crystal & symmetry & system & theory & remark & result \\
\hline
ordered PtSe0.5S0.5 & Fmmm & under uniaxial strain of -1.5% in the [100] direction & GGA-PBEsol & without LO-TO splitting & highest phonon wavenumber at q = 0 (without LO–TO splitting) 400 1/cm \\
Zr3PtCu2Zn3 & P-62m & - & GGA-PBEsol & - & formation enthalpy -0.4 eV per atom \\
AgCuBi & I4mm & on the lattice of AgCuIn & HSE & - & electronic density of states near the Fermi level (within about 0.2 eV) 0.259 states/eV per atom; average band velocity magnitude at EF 12.15 10⁵ m/s \\
K3AgC4N4 & R3c & - & r²SCAN & doubtful & orientationally averaged effective hole mass (harmonic average) 8.493 m₀ \\